First-principles data

Q: What does r2SCAN give for In3Al2As2Sb3 (space group Imm2) (remark: doubtful: it includes the strain energy of another functional's geometry)?
A: The heat of formation is -0.29 eV per atom.

Q: What does PBEsol give for Y3Sc2InSb6 (space group P3m1)?
A: The heat of formation is -0.87 eV per atom.